Calculated properties

## Ba5Ti2N6 (space group P-1)
r²SCAN results
√⟨u_a²⟩ of Ba at 298 K: 0.101 angstrom
square root of the b-axis mean-square displacement of Ba at 298 K: 0.099 angstrom
r.m.s. amplitude of thermal vibration of Ba along the c-axis at T = 298 K: 0.099 angstrom
√⟨u_a²⟩ of Ti at 298 K: 0.078 angstrom
square root of the b-axis mean-square displacement of Ti at 298 K: 0.070 angstrom
r.m.s. amplitude of thermal vibration of Ti along the c-axis at T = 298 K: 0.077 angstrom

## CdSnSbP (space group I212121), at 300 K
r²SCAN+rVV10 results
median phonon MFP for thermal transport: 210 nm
κ-weighted median phonon speed: 1.9 km s⁻¹
median phonon lifetime (heat-carrying modes): 100 ps

## Cu$_{3}$AsSe$_{4}$ (space group #121), holes
r²SCAN + spin-orbit coupling results
remark: The undoped crystal's own electrons and holes change the coefficient by 10 μV/K or more up to 10²¹ per cm³ at 300 K, up to 10²¹ at 600 K and up to 10²¹ at 900 K, and the second set's often at heavier doping and lower temperature too. Those values hang on the overlap, and on giving electrons and holes the same relaxation time. r2SCAN can close a real gap. HSE06 gives these bands no gap
S at carrier concentration 1e+18 cm⁻³ and T = 300 K: 22 μV K⁻¹
S at carrier concentration 1e+19 cm⁻³ and T = 300 K: 22 μV K⁻¹
S at carrier concentration 1e+20 cm⁻³ and T = 300 K: 22 μV K⁻¹
S at carrier concentration 1e+21 cm⁻³ and T = 300 K: 23 μV K⁻¹

## AgRuO$_{3}$ (space group #148)
r²SCAN results
remark: without LO-TO splitting
highest phonon wavenumber at q = 0 (without LO–TO splitting): 623 cm-1

## BaZnSi (space group #194)
HSE06 + spin-orbit coupling results
σ/τ (undoped, 300 K): 71 ×10¹⁸ per Ω m s
σ/τ (undoped, 600 K): 72 ×10¹⁸ per Ω m s
σ/τ (undoped, 900 K): 74 ×10¹⁸ per Ω m s

## NaZnP (space group #129)
HSE06 + spin-orbit coupling results
intrinsic Seebeck coefficient at 900 K with DOS scattering: -859 μV K⁻¹

## β-CaB$_{4}$O$_{7}$, for T = 300 K
r²SCAN results
third-order force as a percentage of the second-order force for classical thermal displacements: 10
four-phonon percentage of the total scattering rate of heat-carrying phonons: 8
percentage contribution of tunneling to thermal conductivity: 6

## MgGeB$_{2}$O$_{6}$ (space group #15)
r²SCAN results
vibrational free energy at 50 K: 105 meV per atom
vibrational free energy at 100 K: 105 meV per atom
vibrational free energy at 200 K: 101 meV per atom
vibrational free energy at 298 K: 92 meV per atom
vibrational free energy at 600 K: 38 meV per atom
vibrational free energy at 1000 K: -84 meV per atom